With r2SCAN, we obtain for a complex of Li incorporated on the Zn sublattice and Li incorporated on the Zn sublattice in ZnSe (charge 0, atom: Se with 1 Se at 2.45 Å, 1 Li at 2.52 Å and 2 Zn at 2.52 Å, 2.5 Å from the defect) a ground-state Bader charge of Se of -0.50 e and a defect-induced change in the Bader charge on selenium of 0.30 e.